1. Ti(OiPr)4 adsorbed on bare TiN(100), intact molecule, surface coverage 0.56 nm^-2: vdW-DF2 shortest bond from adsorbate Ti to surface N 1.94 Å
2. MoSi2, (310) surface, C11b structure, unreconstructed, vicinal to (110): GGA-PBEsol (remark: not checked against measurements) work function φ 4.60 eV
3. α-Al$_2$O$_3$ (R$\bar{3}$c), O monovacancy neighboring substitutional F on the O site, net charge +1 e: r²SCAN (remark: such values missed their lab check, which had only other elements) initial-state Al 2p core-level shift ΔE$_B$ with respect to the perfect crystal for the atom at 1.2 Å from the defect centre 0.72 eV, initial-state Al 2p core-level shift ΔE$_B$ with respect to the perfect crystal for the atom at 2.2 Å from the defect centre 0.46 eV, initial-state Al 2p core-level binding-energy shift relative to the perfect crystal, averaged over 2 atoms 2.6 Å from the defect center 0.68 eV, initial-state ΔE$_B$(Al 2p), defective minus perfect crystal, for a single atom 3.1 Å from the defect centre (lower signed value of 2 site types there) 0.34 eV, Al 2p BE(defective) − BE(pristine), initial state only, single atom, higher-valued of 2 kinds of site at 3.1 Å from the defect centre 0.69 eV, initial-state Al 2p core-level shift ΔE$_B$ with respect to the perfect crystal for the atom at 3.2 Å from the defect centre 0.33 eV
4. TS3 (Ga(OH)$_2$(H$_2$O)-SbH$_2$ + H$_3$PO$_4$, Ga–Sb cleavage path, GaSb cluster model, aq.), 3 further explicit waters, etchant at 1 mol/L, a path on which the metal first binds the new group; at this point: Ga-Sb breaks: B3LYP-D4/C-PCM Ga–Sb(leaving group) distance 3.138 Å, magnitude of the unstable-mode frequency 80 cm⁻¹
5. non-crystalline In-Ga oxide of metal composition In:Ga = 1:1, In atom (with a share of the trapped electrons; neighbours O at 2.11, 2.17, 2.17, 2.37 and 2.41 Å; nearest metal In at 2.70 Å; 3.04 Å from the defect) at interstitial H (charge -1; as a hydroxyl; nearest metals In at 2.6 Å, In at 2.7 Å, Ga at 2.8 Å, In at 2.8 Å and In at 3.0 Å): HSE06 ΔSCF on r2SCAN geometries (remark: not checked against measurements; a learned potential made the glass; the structure isn't a minimum in HSE06; metals trap two of the electrons, and in HSE06 such forms are almost never as stable as charge +1; includes a lasting rearrangement of the glass; without the cell's charged background, about 0.2 eV higher per unit of positive charge) indium 3d core-level binding energy minus its mean value in the film without defects -0.73 eV
6. gaseous Rh(C2H4), name: (ethylene)rhodium: ωB97M-V//ωB97X-D3(BJ) (remark: not checked against measurements) VIE 7.21 eV, AIE 7.02 eV
7. *(CH$_3$)$_3$CNH → *(CH$_3$)$_3$CN + *H on TaSi$_2$(10$\bar{1}$2) (Si-terminated): r2SCAN+rVV10//rev-vdW-DF2 (remark: not checked against measurements) energy change of the surface reaction, each species adsorbed on its own 0.09 eV
8. wurtzite AlN, substitutional P on the N site, charge +1, spin 1/2, about C3v symmetry, nucleus: Al with 4 N at 1.90 to 1.91 Å, 3.1 Å from the atom with the most spin: HSE06 (remark: the isotropic part lacks core polarization) ²⁷Al principal hyperfine constant A$_{ii}$ (smallest in magnitude) 6.03 MHz, intermediate-magnitude principal component of A(²⁷Al) 6.03 MHz, largest-magnitude principal component of A(²⁷Al) 6.66 MHz
9. NiSbS (P2$_1$3), r2SCAN-relaxed structure: LAK + Boltzmann transport with a constant relaxation time (remark: the same calculation in r2SCAN missed its lab check on Hall coefficients for a constant mean free path; the mean Hall coefficient's sign depends on the scattering that is assumed; may not be converged) initial slope dρ_H/dB of the ordinary Hall resistivity at 295 K (negative if electron-like) -9.90 ×10⁻¹⁰ m³/C
10. ZrSiO4 (I41/amd), P on Si's site, in the growth that favours it most, with chemical potentials relative to the elements of 0 eV for P and -2.24 eV for Si: r2SCAN with HSE06 band edges + a polaron self-interaction correction (remark: not checked against measurements) formation energy at the VBM for charge state 0 1.51 eV
11. SiHCH$_3$* → CH$_3$* + SiH* on Co/Si-terminated CoSi(100): harmonic transition-state theory on optB88-vdW//rev-vdW-DF2 (remark: the same calculation in rev-vdW-DF2 missed its lab check on barriers) log10 of the forward rate constant in s⁻¹ at 200 °C 2.4, log10 of the forward rate constant in s⁻¹ at 300 °C 4.2, log10 of the forward rate constant in s⁻¹ at 400 °C 5.5, log10(k$_{rev}$/s⁻¹) at 300 °C, per site at unit coverages 8.4
12. dimerized Si(100)-(2×1) with one terminal Si-F bond per dimer atom, etch step F2(g) → F (on a further Si and a further Si) + F (on the site's neighbour Si), with the surface's Si-Si parted (the first reaction of F2 near the C-Si back bond of (*Si)2(*SiF)CF; C in place of the reacting Si atom), supercell cross-section 1.18 nm²: r2SCAN+rVV10 TS bond distance of the F–F bond cleaved in the reaction 1.43 Å